{"formula": "WNb₅CN₅", "sg": "Cm", "case": "neutral niobium vacancy (site 1 of 5), 36-atom cell, from the pure elements", "xc": "r2SCAN+SOC", "remark": "doubtful: it includes the strain energy of another functional's geometry", "E_f [eV]": 2.78}
{"formula": "9R lithium metal(0001) surface", "case": "22.3 Å film", "xc": "GGA-PBEsol", "density of states within about 0.2 eV of the Fermi energy [states/eV per atom]": 0.509}